- rutile TiO2 with 2 Ga for Ti and 1 O vacancy in 8 formula units, lowest arrangement found, (101) film clamped to the lattice of RuO2, space group P1: LDA (remark: not checked against measurements; for one orientation of the dopants) total-energy difference (strained minus stress-free cell) 14.3 meV per formula unit, ½(σ11 + σ22) in the film plane (positive when tensile) -4.7 GPa, εin-plane imposed through the basal lattice constant (tensile strain positive) -2.62 %, in-plane misfit strain from the c lattice constant (tensile positive) 4.46 %